First-principles data

clean Cu(111), N atom (in C2H6N; bonded to 2 C, and to 2 Cu of the surface) of the adsorbed product of the step SiMe3(NMe2) → SiMe3* + NMe2*, coverage 1.14 per nm² by RPBE ΔSCF on r²SCAN+rVV10 geometries (remark: its lab check passed, but had no case like this; the product may have lower forms) → N 1s core-electron binding energy (CEBE) from EF on a scale anchored to one measured line 397.70 eV
pristine AlN(10-10), surface N atom (bonded to 3 Al, and to Si of the adsorbate; 0.2 Å above the adsorbate-free surface's top heavy atom) beside reacted SiHMe3 (split into C2H7Si (on Al and N) and CH3 (on Al)), coverage 1.08 per nm² by PBEsol ΔSCF on r²SCAN+rVV10 geometries (remark: its lab check passed, but had no case like this; other products may be lower) → N 1s BE (vs. E_vac of the adsorbate-free surface, one-point calibration to experiment) 402.27 eV, N 1s chemical shift referenced to the substrate's own N 1s line 0.92 eV
clean NiSi(010) (Pnma setting, b the shortest axis), N atom (in NH2; bonded to 2 H, and to Si of the surface; donating an H bond to N; one of 2 alike) of reacted N2H4 (split into 2 × NH2 (on Si)), coverage 0.89 per nm² by r²SCAN ΔSCF on r²SCAN+rVV10 geometries (remark: its lab check passed, but had no case like this; the thin slab distorts; the surface is metastable, as it has a lower form; other products may be lower) → N 1s core-electron binding energy (CEBE) from EF on a scale anchored to one measured line 397.70 eV
clean Mo(110), N atom (in C4H12N2Sn; bonded to 2 C and Sn) of reacted Sn(NMe2)4 (split into C4H12N2Sn (on Mo) and 2 × C2H6N (on Mo)), coverage 0.89 per nm² by RPBE ΔSCF on r²SCAN+rVV10 geometries (remark: its lab check passed, but had no case like this; other products may be lower; the hole is probably overscreened in this small cell; a charge-transfer final state, so the main line may lie higher) → N 1s core-electron binding energy (CEBE) from EF on a scale anchored to one measured line 397.95 eV
amorphous Si3N4 with areal densities of 4.3 × 10¹⁴ NH2/cm² and 4.3 × 10¹⁴ NH/cm², surface N atom (bonded to 2 Si, and to C of the adsorbate; 2.5 Å below the adsorbate-free surface's top heavy atom) beside reacted C2H4 (inserted into a surface Si-N bond), coverage 0.86 per nm² by HSE06 ΔSCF on r²SCAN+rVV10 geometries (remark: its lab check passed, but had no case like this; one small patch, and a learned potential made the glass; the surface is metastable, as it has a lower form; other products may be lower) → N 1s BE (vs. E_vac of the adsorbate-free surface, one-point calibration to experiment) 401.34 eV, N 1s chemical shift referenced to the substrate's own N 1s line 0.26 eV
amorphous InGaZnO4 bearing 6.9 OH groups per square nanometer, N atom (bonded to 2 C and Si, and to Zn of the surface) of intact adsorbed SiMe2(NMe2)2, coverage 0.86 per nm² by r²SCAN ΔSCF on r²SCAN+rVV10 geometries (remark: its lab check passed, but had no case like this; one small patch, and a learned potential made the glass; the surface is metastable, as it has a lower form; a bond of the surface opens) → N 1s BE (vs. E_vac of the adsorbate-free surface, one-point calibration to experiment) 404.03 eV
pristine NiAl(110), N atom (bonded to 2 C and Si, and to Al of the surface; one of 2 alike) of intact adsorbed SiMe2(NMe2)2, coverage 1.08 per nm² by RPBE ΔSCF on r²SCAN+rVV10 geometries (remark: its lab check passed, but had no case like this; the hole is probably overscreened in this small cell) → N 1s core-electron binding energy (CEBE) from EF on a scale anchored to one measured line 399.86 eV
clean Rh(111), N atom (bonded to N, and to 2 Rh of the surface) of intact adsorbed N2O, coverage 1.01 per nm² by RPBE ΔSCF on r²SCAN+rVV10 geometries (remark: at best metastable, as a reacted form is lower) → N 1s core-electron binding energy (CEBE) from EF on a scale anchored to one measured line 397.49 eV
clean α-Al2O3(0001) slab, N atom (in C6H16NSi; bonded to 2 C and Si, and to Al of the surface) of reacted SiH3(NiPr2) (split into C6H16NSi (on Al and O) and H (on Al)), coverage 0.73 per nm² by HSE06 ΔSCF on r²SCAN+rVV10 geometries (remark: its lab check passed, but had no case like this; other products may be lower) → N 1s BE (vs. E_vac of the adsorbate-free surface, one-point calibration to experiment) 404.66 eV
hydroxylated monoclinic HfO2(-111) surface (2.3 terminal OH/nm², 2.3 bridging OH/nm²), N atom (in C6H6N; bonded to H and C, and to Hf of the surface; accepting an H bond from O) of the adsorbed product of the step OH* + aniline → NHPh* + H2O, coverage 0.76 per nm² by HSE06 ΔSCF on r²SCAN+rVV10 geometries (remark: its lab check passed, but had no case like this; the product may have lower forms) → N 1s BE (vs. E_vac of the adsorbate-free surface, one-point calibration to experiment) 402.49 eV
pristine RuAl(110), N atom (bonded to 2 C and Sn; one of 2 alike) of intact adsorbed Sn(NMe2)4, coverage 1.00 per nm² by r²SCAN ΔSCF on r²SCAN+rVV10 geometries (remark: its lab check passed, but had no case like this; partly dissociated, with a bond stretched by over 18%; at best metastable, as a reacted form is lower) → N 1s core-electron binding energy (CEBE) from EF on a scale anchored to one measured line 397.72 eV
amorphous SiO2 bearing 4.1 OH groups per square nanometer, N atom (in C12H34N4Zr; bonded to 2 C and Zr; one of 2 alike) of reacted Zr(NEtMe)4 (turned into C12H34N4Zr (with H2 from the slab, on O)), coverage 0.69 per nm² by r²SCAN ΔSCF on r²SCAN+rVV10 geometries (remark: its lab check passed, but had no case like this; one small patch, and a learned potential made the glass; the surface is metastable, as it has a lower form; other products may be lower) → N 1s BE (vs. E_vac of the adsorbate-free surface, one-point calibration to experiment) 403.81 eV
Ir(111) surface with a 1/4 ML (2×2) oxygen overlayer in fcc hollow sites, N atom (in C6H19N3Si; bonded to H, 2 C and Si) of reacted SiH(NMe2)3 (rearranged), coverage 0.98 per nm² by RPBE ΔSCF on r²SCAN+rVV10 geometries (remark: its lab check passed, but had no case like this; other products may be lower; the hole is probably overscreened in this small cell) → N 1s core-electron binding energy (CEBE) from EF on a scale anchored to one measured line 400.83 eV
pristine TiN(100), surface N atom (bonded to 5 Ti, and to Hf of the adsorbate; 0.1 Å above the adsorbate-free surface's top heavy atom) beside the adsorbed product of the step HfCp(NMe2)3 → Hf(C5H5)(NMe2)2* + NMe2*, coverage 0.86 per nm² by r²SCAN ΔSCF on r²SCAN+rVV10 geometries (remark: its lab check passed, but had no case like this; the program warned about the relaxation's electronic state; the product may have lower forms) → N 1s core-electron binding energy (CEBE) from EF on a scale anchored to one measured line 397.61 eV, N 1s chemical shift referenced to the substrate's own N 1s line 0.39 eV, ΔBE_initial(N 1s) vs. substrate peak 0.35 eV, final-state relaxation term in BE(N 1s) − BE(substrate N 1s) 0.04 eV
clean W(110), N atom (in C8H22MoN4; bonded to 2 C and Mo, and to W of the surface; N-C 1.44 to 1.46 Å, N-Mo 2.29 Å, N-surface W 2.14 Å; one of 2 alike) of reacted Mo(NMe2)4 (split into C8H22MoN4 (on W) and 2 × H (on W)), coverage 0.88 per nm² by PBEsol ΔSCF on r²SCAN+rVV10 geometries (remark: its lab check passed, but had no case like this; other products may be lower) → N 1s core-electron binding energy (CEBE) from EF on a scale anchored to one measured line 398.23 eV
TaN(001)/monoclinic HfO2(001)/TaN(001), N atom (bonded to 5 Ta at 2.17 to 2.38 Å; in the electrode's outer plane) in a stack by LAK ΔSCF on r²SCAN geometries (remark: atoms' shifts narrowly missed their lab check; one small model of the interface; the stack has a lower, rebuilt form) → BE(N 1s) from the Fermi level after calibration against a single measured line 397.29 eV, XPS binding-energy shift of N 1s referenced to the average line in the electrode's interior -0.35 eV